compound  symmetry  case  theory  remark  result
URuAl5  P4/mmm  -  PBEsol  not the ground state  min. optical phonon freq. at Γ (imag. as negative) 144.3 cm^-1
Sr3CdSb2O9  P-3m1  -  PBEsol  -  calculated energy band gap 0.61 eV
Ba3SrMg4  P4/mmm  +3% uniaxial strain along [001], other dimensions held  HSE12s  -  electronic density of states near the Fermi level (within about 0.2 eV) 0.772 states/eV per atom
Cu3CoPt2Ni2  Pmmm  -  PBEsol  -  electronic density of states near the Fermi level (within about 0.2 eV) 1.174 states/eV per atom; near-EF spin polarization -53.75 %; maximum spin magnetic moment on a single atom 1.781 μB